DFT results

r2SCAN-D4//PBE0-D3(BJ) predicts that the gas-phase reaction Co(CH2CHCH2)(CO)3 → Co(CH2CHCH2)(CO)2 + CO (remark: the same calculation in ωB97M-V missed its lab check) has a reaction enthalpy at 298 K of 132.4 kJ/mol.
LAK gives O on C's site in a stack of amorphous HfO2 between Ti3AlC(001) electrodes (2.0 Å inside the electrode from interface 1, at a site bonded to 6 Ti, 7.2×10¹³ per cm²) (remark: one site in one model) a Bader charge of the O atom of -1.55 e.
DFT-HSE06 predicts that Mg2TiIr5B2 (#127) (at the r2SCAN equilibrium geometry) has a mean Fermi velocity of 7.18 ×10⁵ m/s.
r2SCAN+rVV10 predicts that adsorption system of SbBr3 on hydroxylated Al2O3(0001) (α phase), 15.3 bridging OH nm^-2 (not dissociated, surface concentration 0.73E14 cm-2) (remark: not checked against measurements) has an adsorption energy (negative if bound) of -1.31 eV.
DFT-r2SCAN predicts that F_O in amorphous In-Ga-Zn-O (In:Ga:Zn = 1:3:6) (O site, host distances d(O–Zn) = 1.92, 1.97 Å, d(O–Ga) = 2.03 Å, d(O–In) = 2.23 Å, E_F = E_CBM, μ = ½E(F2) and ½E(O2)) (remark: a learned potential made the glass; not checked against measurements; one site in one model; a lower form of another sort isn't counted) has a formation energy (charge +1) of -0.67 eV.
transition-state theory on rev-vdW-DF2//r2SCAN+rVV10 predicts that the reaction O-H* + SiHCl3 → O-SiHCl2* + HCl on amorphous SiO2 after drying, with exposed, strained Si and a free OH coverage of 1.4 per nm² (in-plane cell area 1.45 nm², pressure of the gas 10 Pa) (remark: this method missed its lab check on sticking probabilities; a higher saddle may lie on the way; one patch of a glass that a learned potential made; the slab has a lower form; with estimated vibrations) has a log10 of the net rate per site in s⁻¹, ignoring competing reactions (150 °C) of -6.0, a log10 of the net rate per site in s⁻¹, ignoring competing reactions (250 °C) of -4.9, a log10 of the net rate per site in s⁻¹, ignoring competing reactions (350 °C) of -4.2 and a log10 of the net rate per site in s⁻¹, ignoring competing reactions (450 °C) of -3.6.
r2SCAN-D4//PBE0-D3(BJ) predicts that the gas-phase reaction SiH3N(C(CH3)(NCH(CH3)2))(CH(CH3)2) → HiPr-amd + SiH2 (HiPr-amd: N,N'-diisopropylacetamidine) (remark: the same calculation in ωB97M-V missed its lab check on main-group barriers; the saddle lies below the separated products) has an activation enthalpy at 298 K (one step) of 123.8 kJ/mol.
DD-PBE0 + transition-state theory with r2SCAN prefactors gives an interstitial H2 molecule in amorphous In-Ga-Zn oxide (In:Ga:Zn = 2:1:2) (mean over sites beside voids) (remark: a learned potential made the glass; not checked against measurements) a log10 of the lowest-barrier hop's rate per second (charge 0, H2 moves to another place, at 100 °C) of 2.4, a log10 of the lowest-barrier hop's rate per second (charge 0, H2 moves to another place, at 250 °C) of 5.3 and a log10 of the lowest-barrier hop's rate per second (charge 0, H2 moves to another place, at 400 °C) of 6.9.